DFT results

CaGa2SnAs4 (I-42m), (103) surface by r2SCAN+rVV10 → ionisation energy 4.58 eV
alpha-dimagnesium tricarbide, (011) surface by DFT-r2SCAN → ionisation energy 3.66 eV
CaNb2O6 (Pbcn), (010) surface by DFT-PBEsol → ionisation energy 7.33 eV
Rb3AlO3 (C2/m), (11-1) surface by DFT-r2SCAN → ionisation energy 2.71 eV
Cu2SiS3 (Cmc21), (100) surface by DFT-r2SCAN → ionisation energy 5.27 eV
NdBrF2 (R-3m), (0001) surface by r2SCAN+rVV10 (remark: 4f levels left out) → ionisation energy 8.14 eV
CaGe(BO3)2 (R-3), (10-14) surface by DFT-r2SCAN → ionisation energy 6.93 eV
trigonal Bi2Ge2Te5, (0001) surface by r2SCAN+rVV10 → ionisation energy 5.20 eV
scandium carbodiimide (R-3c), (01-12) surface by r2SCAN+rVV10 → ionisation energy 6.62 eV
SrMg2N2 (P-3m1), (10-11) surface by DFT-r2SCAN → ionisation energy 3.00 eV
Gd3ZnAlS7 (P63), (10-10) surface by DFT-r2SCAN → ionisation energy 5.96 eV
ordered ZnSn0.5Si0.5N2 (Pmn21), (010) surface by DFT-r2SCAN → ionisation energy 5.39 eV
hafnium vanadate (Pa-3), (100) surface by DFT-r2SCAN → ionisation energy 8.81 eV
Na2Mn3O7 (P-1), (1-10) surface by DFT-r2SCAN → ionisation energy 3.07 eV
TiSnTe4 (Cmc21), (010) surface by r2SCAN+rVV10 → ionisation energy 4.60 eV
Cu2ZnIn2S5 (C222), (011) surface by r2SCAN+rVV10 → ionisation energy 5.29 eV
KTa3O8 (P21/c), (001) surface by DFT-r2SCAN → ionisation energy 7.12 eV
ScGe3Te6 (P-1), (001) surface by r2SCAN+rVV10 → ionisation energy 5.30 eV
SrY2Si3O10 (P-1), (010) surface by r2SCAN+rVV10 → ionisation energy 6.10 eV
β-sodium metagallate, (100) surface by DFT-r2SCAN → ionisation energy 5.14 eV
zinc-blende cadmium(II) selenide, (110) surface by r2SCAN+rVV10 → ionisation energy 5.97 eV [measured: CdSe (wurtzite, P63mc): ionisation energy 6.62 eV ((110) face, photothreshold)]
SrMo3O10 (P21/c), (100) surface by DFT-r2SCAN → ionisation energy 7.75 eV
BaMg2Sb2 (P-3m1), (10-11) surface by r2SCAN+rVV10 → ionisation energy 3.93 eV
BeSiP2 (I-42d), (110) surface by r2SCAN+rVV10 → ionisation energy 5.85 eV